SevenNet-l3i5 (machine-learned potential) gives Sc3Ni2Cd in P4/mmm a single-crystal elastic constant C44 of 26.89 GPa, a VRH Poisson's ratio of 0.367, a polycrystalline longitudinal elastic wave velocity vl of 4.627 km/s, a S-wave velocity of the polycrystalline material of 2.121 km/s and a θD from elastic constants of 270.1 K. r²SCAN predicts that ordered Ba0.5Sr0.5 in Pm-3m, cubic has a single-crystal elastic constant C44 of 9.49 GPa, a VRH Poisson's ratio of 0.268, a polycrystalline longitudinal elastic wave velocity vl of 2.341 km/s, a S-wave velocity of the polycrystalline material of 1.318 km/s and a θD from elastic constants of 111.2 K. PET-OMAD-S (machine-learned potential) predicts that HfZrRu2Bi2 in P-4m2 has a single-crystal elastic constant C44 of 20.50 GPa, a VRH Poisson's ratio of 0.398, a polycrystalline longitudinal elastic wave velocity vl of 3.821 km/s, a S-wave velocity of the polycrystalline material of 1.576 km/s and a θD from elastic constants of 191.1 K. PET-MAD-S 1.6 (machine-learned potential) predicts that Zr4N3 in I4/mmm, tetragonal has a single-crystal elastic constant C44 of 113.9 GPa, a VRH Poisson's ratio of 0.232, a polycrystalline longitudinal elastic wave velocity vl of 7.153 km/s, a S-wave velocity of the polycrystalline material of 4.224 km/s and a θD from elastic constants of 579.5 K. HSE06 gives ScPdCuZn in F-43m, cubic a single-crystal elastic constant C44 of 46.23 GPa, a VRH Poisson's ratio of 0.375, a polycrystalline longitudinal elastic wave velocity vl of 4.501 km/s, a S-wave velocity of the polycrystalline material of 2.015 km/s and a θD from elastic constants of 270.8 K. PET-OMat-S (machine-learned potential) gives Ge2Sn7C in R3m, rhombohedral a single-crystal elastic constant C44 of 18.28 GPa, a VRH Poisson's ratio of 0.302, a calculated Vickers hardness (empirical relation) of 2.949 GPa, a polycrystalline longitudinal elastic wave velocity vl of 3.543 km/s, a S-wave velocity of the polycrystalline material of 1.886 km/s and a θD from elastic constants of 202.2 K. GGA-PBEsol predicts that Ga5AlSb6 in P31m, trigonal has a single-crystal elastic constant C44 of 24.43 GPa, a VRH Poisson's ratio of 0.255, a calculated Vickers hardness (empirical relation) of 4.559 GPa, a polycrystalline longitudinal elastic wave velocity vl of 4.145 km/s, a S-wave velocity of the polycrystalline material of 2.375 km/s and a θD from elastic constants of 256.9 K. PET-OMat-S (machine-learned potential) predicts that SrPt2Al9 in P6/mmm, hexagonal has a single-crystal elastic constant C44 of 40.02 GPa, a VRH Poisson's ratio of 0.297, a polycrystalline longitudinal elastic wave velocity vl of 5.114 km/s, a S-wave velocity of the polycrystalline material of 2.747 km/s and a θD from elastic constants of 339.8 K.